{"formula": "Au2CaO4", "sg": "I41/a", "case": "temperature: 300 K", "xc": "DFT-r2SCAN", "intragranular κ_lat along the a axis (grain size 100 nm) [W/m·K]": 5.9, "grain-interior phonon thermal conductivity parallel to b at 100 nm grain size [W/m·K]": 5.9, "κL along c in a single 100 nm grain [W/m·K]": 6.8}
{"formula": "BaNd2PdO5", "sg": "P4/mbm", "case": "at 300 K", "xc": "DFT-r2SCAN", "intragranular κ_lat along the a axis (grain size 100 nm) [W/m·K]": 2.4, "grain-interior phonon thermal conductivity parallel to b at 100 nm grain size [W/m·K]": 2.4, "κL along c in a single 100 nm grain [W/m·K]": 2.5}
{"formula": "GaSr2SbSe5", "sg": "Cmc21", "case": "temperature: 600 K", "xc": "r2SCAN+rVV10", "intragranular κ_lat along the a axis (grain size 100 nm) [W/m·K]": 1.0, "grain-interior phonon thermal conductivity parallel to b at 100 nm grain size [W/m·K]": 0.41, "κL along c in a single 100 nm grain [W/m·K]": 0.48}
{"formula": "Sr5P8", "sg": "C2/m", "case": "temperature: 600 K", "xc": "r2SCAN+rVV10", "intragranular κ_lat along the a axis (grain size 100 nm) [W/m·K]": 1.2, "grain-interior phonon thermal conductivity parallel to b at 100 nm grain size [W/m·K]": 1.1, "κL along c in a single 100 nm grain [W/m·K]": 1.2}
{"formula": "Li2ZrN2", "sg": "P-3m1", "case": "at 600 K", "xc": "DFT-r2SCAN", "intragranular κ_lat along the a axis (grain size 100 nm) [W/m·K]": 5.7, "grain-interior phonon thermal conductivity parallel to b at 100 nm grain size [W/m·K]": 5.7, "κL along c in a single 100 nm grain [W/m·K]": 3.1}
{"formula": "Sn2PtRuTa2", "sg": "I-42d", "case": "temperature: 600 K", "xc": "DFT-r2SCAN", "intragranular κ_lat along the a axis (grain size 100 nm) [W/m·K]": 4.0, "grain-interior phonon thermal conductivity parallel to b at 100 nm grain size [W/m·K]": 4.0, "κL along c in a single 100 nm grain [W/m·K]": 3.7}
{"formula": "CuTi2O5", "sg": "C2/c", "case": "at 600 K", "xc": "DFT-r2SCAN", "intragranular κ_lat along the a axis (grain size 100 nm) [W/m·K]": 2.7, "grain-interior phonon thermal conductivity parallel to b at 100 nm grain size [W/m·K]": 2.8, "κL along c in a single 100 nm grain [W/m·K]": 3.6}
{"formula": "RuO5P", "sg": "C2/c", "case": "temperature: 300 K", "xc": "DFT-r2SCAN", "intragranular κ_lat along the a axis (grain size 100 nm) [W/m·K]": 8.2, "grain-interior phonon thermal conductivity parallel to b at 100 nm grain size [W/m·K]": 3.2, "κL along c in a single 100 nm grain [W/m·K]": 10}
{"formula": "ZrSr4N4", "sg": "P-1", "case": "temperature: 300 K", "xc": "DFT-r2SCAN", "intragranular κ_lat along the a axis (grain size 100 nm) [W/m·K]": 2.1, "grain-interior phonon thermal conductivity parallel to b at 100 nm grain size [W/m·K]": 2.1, "κL along c in a single 100 nm grain [W/m·K]": 2.1}
{"formula": "K2Co(CO3)2·4H2O", "sg": "P21/c", "case": "temperature: 300 K", "xc": "r2SCAN+U+rVV10", "intragranular κ_lat along the a axis (grain size 100 nm) [W/m·K]": 0.92, "grain-interior phonon thermal conductivity parallel to b at 100 nm grain size [W/m·K]": 1.1, "κL along c in a single 100 nm grain [W/m·K]": 1.1}
{"formula": "RuLa2NaO6", "sg": "P21/c", "case": "temperature: 600 K", "xc": "DFT-r2SCAN", "intragranular κ_lat along the a axis (grain size 100 nm) [W/m·K]": 1.4, "grain-interior phonon thermal conductivity parallel to b at 100 nm grain size [W/m·K]": 1.4, "κL along c in a single 100 nm grain [W/m·K]": 1.4}
{"formula": "GeAsS", "sg": "Pnna", "case": "temperature: 600 K", "xc": "r2SCAN+rVV10", "intragranular κ_lat along the a axis (grain size 100 nm) [W/m·K]": 2.3, "grain-interior phonon thermal conductivity parallel to b at 100 nm grain size [W/m·K]": 2.4, "κL along c in a single 100 nm grain [W/m·K]": 0.34}
{"formula": "CdI2-type VI2", "sg": "P-3m1", "case": "temperature: 300 K", "xc": "r2SCAN+U+rVV10", "intragranular κ_lat along the a axis (grain size 100 nm) [W/m·K]": 7.6, "grain-interior phonon thermal conductivity parallel to b at 100 nm grain size [W/m·K]": 7.6, "κL along c in a single 100 nm grain [W/m·K]": 0.64}
{"formula": "ScGeSbO6", "sg": "P42nm", "case": "temperature: 600 K", "xc": "DFT-r2SCAN", "intragranular κ_lat along the a axis (grain size 100 nm) [W/m·K]": 6.5, "grain-interior phonon thermal conductivity parallel to b at 100 nm grain size [W/m·K]": 6.5, "κL along c in a single 100 nm grain [W/m·K]": 6.7}
{"formula": "AlPSeS3", "sg": "P1", "case": "temperature: 600 K", "xc": "DFT-r2SCAN", "intragranular κ_lat along the a axis (grain size 100 nm) [W/m·K]": 2.0, "grain-interior phonon thermal conductivity parallel to b at 100 nm grain size [W/m·K]": 1.9, "κL along c in a single 100 nm grain [W/m·K]": 2.1}
{"formula": "RuMnSe2", "sg": "P-4m2", "case": "temperature: 600 K", "xc": "r2SCAN+rVV10", "remark": "metallic, and in good metals electrons carry most of the heat; the lattice part leaves out scattering by electrons, so may be too high", "intragranular κ_lat along the a axis (grain size 100 nm) [W/m·K]": 4.3, "grain-interior phonon thermal conductivity parallel to b at 100 nm grain size [W/m·K]": 4.3, "κL along c in a single 100 nm grain [W/m·K]": 0.60}